Computed values

According to r2SCAN, Si: silicon with 4 Si added, in charge state +2, structure f077d5 has a ΔE vs. initial structure of -0.73 eV. At the PBEsol level, HfO2: the (−111) surface of monoclinic HfO2 with 3 F, 1 O and 2 H added, structure 58b3e0 shows a ΔE vs. initial structure of -0.78 eV. According to PBEsol, InSe: monolayer InSe with 2 O added and 1 Se removed, structure 4953d4 has a ΔE vs. initial structure of -0.69 eV. At the PBEsol level, SiO2: α-quartz with 1 B, 2 O and 1 H added, structure c85770 shows a ΔE vs. initial structure of 0.37 eV.